Simulation summary

| Formula | System | Theory | Remark | Arrhenius activation energy of the surface reaction starting from the adsorbed state at 400 °C [eV] | log10 k$_{fwd}$ (k$_{fwd}$ in s⁻¹, adsorbed reactant) at 400 °C | log10 k$_{r}$ (reverse reaction, k$_{r}$ in s⁻¹) at 400 °C | log10 of the reactive sticking coefficient at 400 °C |
|---|---|---|---|---|---|---|---|
| OH-terminated amorphous SiO$_{2}$ (4.1 OH nm⁻²) | reaction O-H* + MoO2Cl2 → O-MoO2Cl* + HCl at a full inhibitor layer of hexamethyldisilazane (bound by SiMe3(NHSiMe3) + H* → SiC3H9* + SiC3H11N; 2.8 per nm²), 1.45 nm² periodic slab, gas held at 10 Pa | transition-state theory on ωB97M-V//r2SCAN+rVV10 | not checked against measurements; one patch of a glass that a learned potential made; the slab has a lower form; with estimated vibrations | 1.01 | 3.8 | 7.4 | -10.2 |